First-principles data

crystal & space group & system & functional & result \\
\hline
Cd2ZnSSe2 & Cmc2_1, No. 36 & (110) facet, film thickness 12.4 Å & PBEsol & ionization potential (IP) 5.54 eV \\
Sr3Au9Ag2 & C2/m & Ni substituting for Au (8-fold site), 1 in 18 & r²SCAN & ΔE_sub 0.84 eV \\